Simulation summary

[r2SCAN+rVV10] orthorhombic Mg₅NiMnO₈ (Immm, No. 71): volume = 9.6 Å³/atom
[r2SCAN+rVV10] triclinic BePdF₆ (P1, No. 1): volume = 11.0 Å³/atom
[r2SCAN+D4] monoclinic (SOCl₂)(PO₂Cl₃) (Cm, No. 8): volume = 27.8 Å³/atom
[r2SCAN+rVV10] LuRhO₃ perovskite: volume = 10.9 Å³/atom
[r2SCAN] trigonal Cs₁₃Fe₂O₅ (P321, No. 150): volume = 68.1 Å³/atom
[r2SCAN] tetragonal KBaRe₂O₆ (P4/mmm, No. 123): volume = 12.5 Å³/atom
[HSEsol] orthorhombic Pb₂InCl₅ (Amm2, No. 38): volume = 29.3 Å³/atom
[r2SCAN+U] triclinic Fe₃Mo₂O₁₀ (P1̄, No. 2): volume = 13.6 Å³/atom
[HSEsol] CdGaAlS4 (P3m1): volume = 21.6 Å³/atom
[r2SCAN+rVV10] monoclinic ordered Ac₂Te₂.₅S₀.₅ (P2₁/m, No. 11): volume = 35.7 Å³/atom
[r2SCAN+D3] monoclinic Hg₅Br₃Cl (Cm, No. 8): volume = 29.6 Å³/atom
[r2SCAN] cubic Li₂NiSb (F4̄3m, No. 216): volume = 14.2 Å³/atom
[r2SCAN] hexagonal Mo₂CoBe₃ (P6₃/mmc, No. 194): volume = 10.7 Å³/atom
[r2SCAN] monoclinic CrBr₂ (chromium(II) bromide) (C2/m, No. 12): volume = 28.4 Å³/atom
[r2SCAN] SrMgAsF (P4/nmm): volume = 20.8 Å³/atom
[HSE06] RbBi2ClF6 (P-3m1): volume = 17.4 Å³/atom
[r2SCAN] tetragonal BeCoF₅ (P4/n, No. 85): volume = 10.6 Å³/atom
[r2SCAN] trigonal CrHf₂CN₂ (P3̄m1, No. 164): volume = 11.0 Å³/atom
[r2SCAN] orthorhombic Th₃SiN (Cmcm, No. 63): volume = 23.4 Å³/atom
[r2SCAN+rVV10] monoclinic Pb₂OI₂ (P2₁/m, No. 11): volume = 33.8 Å³/atom
[r2SCAN] tetragonal NaMn₂AsTe (I4mm, No. 107): volume = 24.9 Å³/atom
[r2SCAN+U] rhombohedral Ba₂MnCl₆ (R3̄, No. 148): volume = 27.3 Å³/atom
[r2SCANh] cubic NaLiS (P4̄3m, No. 215): volume = 19.1 Å³/atom
[r2SCAN] tetragonal Rh₃IrAl₄ (I4/mmm, No. 139): volume = 13.2 Å³/atom